Calculations on tetragonal SrZn(CO$_{3}$)$_{2}$ (space group I$\bar{4}$2d, #122) with r²SCAN yield a magnetization M of 0.00 μB/atom.
Calculations on ScThTe2 (space group P63/mmc) with r²SCAN yield a magnetization M of 0.00 μB/atom.
Calculations on cubic KLiS (space group P2$_{1}$3, #198) with r²SCAN yield a magnetization M of 0.00 μB/atom.
Calculations on Cs2AuAlAs2 (space group Ibam) with r²SCAN yield a magnetization M of 0.00 μB/atom.
Calculations on orthorhombic BiScO$_{3}$ (space group Pnma, #62) with r²SCANh yield a magnetization M of 0.00 μB/atom.
Calculations on orthorhombic YFeNi (space group Imma, #74) with r²SCAN yield a magnetization M of 0.78 μB/atom.
With HSE, we obtain for monoclinic Ra$_{2}$LaTaO$_{6}$ (space group C2/m, #12) a magnetization M of 0.00 μB/atom.
With HSE, we obtain for β-LiGaO$_{2}$ a magnetization M of 0.00 μB/atom.
With r²SCAN, we obtain for tetragonal ThSnTe (space group P4/nmm, #129) a magnetization M of 0.00 μB/atom.
With r²SCAN, we obtain for tetragonal Zr$_{3}$Ni$_{2}$Al$_{9}$Si$_{2}$ (space group I4/mmm, #139) a magnetization M of 0.00 μB/atom.
Calculations on TaBeB (space group Pnma) with r²SCAN yield a magnetization M of 0.00 μB/atom.
With r²SCAN+rVV10, we obtain for Tl2PbBr4 (space group I-42d) a magnetization M of 0.00 μB/atom.